First-principles data

Task: estimate the HSE06 result for LiZnSbO4 in Imma.
Answer: calculated minimum vertical gap between the valence and conduction bands 3.51 eV

Q: What does HSE06 give for RbInO in C2/m, No. 12?
A: The calculated minimum vertical gap between the valence and conduction bands is 1.74 eV.

Q: What does HSE06 give for Li2TiSe2 in P-3m1, No. 164?
A: The calculated minimum vertical gap between the valence and conduction bands is 2.41 eV.

Task: estimate the HSE06 result for MgMn2Te3 in P4/nmm, No. 129.
Answer: calculated minimum vertical gap between the valence and conduction bands 2.57 eV

Task: estimate the r²SCAN+rVV10 result for KMnTaCl7 in P42/mmc.
Answer: calculated minimum vertical gap between the valence and conduction bands 0.66 eV

Q: What does r²SCAN+U+rVV10 give for Bi2MnFeO6 in Cm, No. 8?
A: The calculated minimum vertical gap between the valence and conduction bands is 1.19 eV.

Q: What does r2SCAN give for vanadium(III) nitride (VN) in I41md, No. 109?
A: The calculated minimum vertical gap between the valence and conduction bands is 0.20 eV.

Q: What does HSE06 give for LuBiTe2S in Pnma, No. 62?
A: The calculated minimum vertical gap between the valence and conduction bands is 1.77 eV.

Q: What does HSEsol give for MgTe2O5 in Pbcn, No. 60?
A: The calculated minimum vertical gap between the valence and conduction bands is 3.29 eV, the calculated band gap with SOC is 3.25 eV, the mass density is 5.27 g/cm3 and the energy relative to competing phases is 14 meV/atom.

Q: What does HSE06 give for Cs2LiCoF6 in P-3m1?
A: The calculated minimum vertical gap between the valence and conduction bands is 5.48 eV.

Q: What does r2SCAN give for sodium borofluoride (NaBF4) in I-4, No. 82?
A: The calculated minimum vertical gap between the valence and conduction bands is 8.31 eV.

Q: What does r²SCAN+rVV10 give for B3AsO6 in P31m, No. 157?
A: The calculated minimum vertical gap between the valence and conduction bands is 5.42 eV.

Task: estimate the HSE06 result for SrAlSiN3 in Cc, No. 9.
Answer: calculated minimum vertical gap between the valence and conduction bands 4.73 eV

Q: What does HSE06 give for Ag2RaSnS4 in I-42m, No. 121?
A: The calculated minimum vertical gap between the valence and conduction bands is 2.46 eV.

Q: What does HSE06 give for chalcopyrite AgGaS2 in I-42d?
A: The calculated minimum vertical gap between the valence and conduction bands is 2.23 eV, the mass density is 4.61 g/cm3 and the energy relative to competing phases is -90 meV/atom.
Experiment gives it a band gap of 2.55 eV (chalcopyrite) and a density of 4.7 g/cm³.

Task: estimate the r²SCAN+rVV10 result for BiPdO2Br in P4mm (no spin).
Answer: calculated minimum vertical gap between the valence and conduction bands 0.25 eV

Q: What does r²SCAN+rVV10 give for RhPSe in Pca21, No. 29?
A: The calculated minimum vertical gap between the valence and conduction bands is 1.75 eV.

Task: estimate the HSE06 result for Ba2Cu4Zr3S10 in C2/m, No. 12.
Answer: calculated minimum vertical gap between the valence and conduction bands 1.03 eV

Task: estimate the PBE result for Na3VTe4 in P-43m.
Answer: calculated minimum vertical gap between the valence and conduction bands 1.13 eV

Task: estimate the r²SCAN+D4 result for PtSeI in P21/m, No. 11.
Answer: calculated minimum vertical gap between the valence and conduction bands 0.76 eV

Task: estimate the r2SCAN result for K4CuO2Br2 in Ibam, No. 72.
Answer: calculated minimum vertical gap between the valence and conduction bands 1.13 eV

Q: What does rev-vdW-DF2 give for RbSnF3 in R3m, No. 160?
A: The calculated minimum vertical gap between the valence and conduction bands is 3.37 eV.

Q: What does r2SCAN give for LiAgCuO2 in C2/m?
A: The calculated minimum vertical gap between the valence and conduction bands is 0.96 eV.

Q: What does HSEsol give for barium monoselenide (BaSe) in Pm-3m, No. 221?
A: The calculated minimum vertical gap between the valence and conduction bands is 2.10 eV, the mass density is 5.97 g/cm3 and the energy relative to competing phases is 163 meV/atom.
Measurements on BaSe (NaCl structure, Fm-3m) find a smallest direct gap of 3.66 eV (2 K, at X). Measurements on BaSe (cubic, Fm-3m) find a density of 5.02 g/cm³ (298 K).

Task: estimate the HSE06 result for RbAs in P21/c, No. 14.
Answer: calculated minimum vertical gap between the valence and conduction bands 1.41 eV

Q: What does r²SCANh give for Mg3Cd2O5 in C2/m?
A: The calculated minimum vertical gap between the valence and conduction bands is 3.80 eV, the mass density is 5.77 g/cm3 and the energy relative to competing phases is 91 meV/atom.

Q: What does HSE06+D3 give for SiS2 in P21/c?
A: The calculated minimum vertical gap between the valence and conduction bands is 4.13 eV, the mass density is 2.33 g/cm3 and the energy relative to competing phases is -471 meV/atom.
Experiment gives SiS2 (orthorhombic, Ibam) a density of 2.02 g/cm³.

Q: What does HSE06 give for HgZnGeS4 in I-4?
A: The calculated minimum vertical gap between the valence and conduction bands is 2.80 eV, the calculated band gap with SOC is 2.75 eV, the mass density is 4.69 g/cm3 and the energy relative to competing phases is 10 meV/atom.

Q: What does HSE06+D3 give for lead tetrafluoroberyllate (PbBeF4) in P-3m1, No. 164?
A: The calculated minimum vertical gap between the valence and conduction bands is 6.42 eV, the mass density is 5.64 g/cm3 and the energy relative to competing phases is 122 meV/atom.

Q: What does r²SCAN+rVV10 give for RbCu2F5 in C2/c, No. 15?
A: The calculated minimum vertical gap between the valence and conduction bands is 1.29 eV.

Q: What does r²SCAN+U give for Li3Mn2O5 in P-1, No. 2?
A: The calculated minimum vertical gap between the valence and conduction bands is 1.47 eV.

Task: estimate the HSE06 result for MgPdF6 in R-3, No. 148.
Answer: calculated minimum vertical gap between the valence and conduction bands 4.22 eV